First-principles data

According to DFT (r2SCAN), As substituting for Se in a sheet of TaSe2 (1 in 24) (remark: doubtful: it includes the strain energy of another functional's geometry) has a substitutional energy of 1.68 eV.
At the HSE06@PBE level, a (11-20)-oriented surface of trigonal B2NP (P3m1, no. 156) (slab thickness = 7.2 Å) shows a theoretical direct gap Eg,dir of 2.074 eV.
At the DFT (PBEsol) level, YLuV2O8 (I-4) (remark: doubtful: it includes the strain energy of another functional's geometry) shows an E_form of -2.99 eV per atom.
According to PET-MAD-S 1.6 (machine-learned potential), a (001)-oriented surface of rock-salt NaF (Fm-3m, no. 225) (slab thickness = 9.0 Å) has a surface energy of 0.38 J m-2.
According to DFT (PBEsol), a neutral vacant silicon site (Va_Si) (site 6 of 6) in rhombohedral ordered Ge0.4Si0.6 (R3m, no. 160) (germanium-rich, 40 atoms/cell) (remark: doubtful: it includes the strain energy of another functional's geometry) has an E_f of 2.49 eV.
At the DFT (PBEsol) level, substitutional cadmium on the gallium site (Cd_Ga) in tetragonal GaNO4 (I-4, no. 82) (1 of 4 replaced) shows an a of 4.672 Å, a unit-cell parameter c of 6.369 Å, an avg. dopant–NN distance (4 neighbors) of 2.156 Å and an atomic volume change ΔΩ/Ω0 of 4.646 %.
At the DFT (r2SCAN) level, neutral hydrogen at an interstitial site (H_i) in cubic MnSe2 (manganese selenide) (Pa-3, no. 205) (24 atoms/cell) (remark: not the ground state) shows an electronic density of states near the Fermi level (within about 0.4 eV) of 0.522 states/eV per atom, a spin polarisation in the vicinity of the Fermi level of -9.24 %, a total magnetic moment per cell of 22.41 μ_B and a largest on-site spin moment of 3.191 μ_B.
At the DFT (PBEsol) level, the (100) surface of rutile VO2 (P42/mnm) (9.1 Å film) (remark: doubtful) shows an average nearest-neighbour interatomic distance of 1.827 Å, a film thickness (nucleus to nucleus) of 8.784 Å and a shortest interatomic contact of 1.741 Å.
According to DFT (r2SCAN), a sheet of MoTe2 (molybdenum telluride) has a valence band maximum below the vacuum level of 5.05 eV.
At the mBJ level, orthorhombic CsSrCl3 (cesium strontium chloride) (Cmcm, no. 63) (remark: doubtful) shows a mh* (harmonic average over directions) of 3.443 m_0.
According to DFT-LDA, a neutral vacant nitrogen site (Va_N) (site 1 of 4) in rhombohedral GeSi2N4 (R3m, no. 160) (supercell size: 28 atoms, reference: pure elements) has an E_f of 3.65 eV.
At the MACE-MPA-0 (machine-learned potential) level, HfMoC (P3m1) shows a B0 of 213 GPa.
According to DFT (PBEsol), monoclinic LiZnPTe2Se2 (C2, no. 5) has a density of 4.534 g/cc, an average nearest-neighbour interatomic distance of 2.373 Å, an a of 8.822 Å, a lattice parameter b of 9.512 Å, a unit-cell parameter c of 6.091 Å and a lattice angle β of the conventional cell of 132.3 deg.
According to DFT (PBE), monoclinic Mg6AlB3S12 (Pm, no. 6) has a density of 2.322 g/cc, an average nearest-neighbour interatomic distance of 2.095 Å, an a of 5.792 Å, a lattice parameter b of 10.80 Å, a unit-cell parameter c of 6.749 Å and a lattice angle β of the conventional cell of 92.22 deg.
According to RPBE, a (010)-oriented surface of orthorhombic ordered TaAs0.5P0.5 (Imm2, no. 44) (slab thickness = 8.5 Å) has an electronic density of states near the Fermi level (within about 0.2 eV) of 0.663 states/eV per atom.
According to DFT (PBEsol), the (100) surface of rutile CrO2 (P42/mnm) (6.6 Å film) has an electronic density of states near the Fermi level (within about 0.2 eV) of 0.407 states/eV per atom and a spin polarisation in the vicinity of the Fermi level of 99.85 %.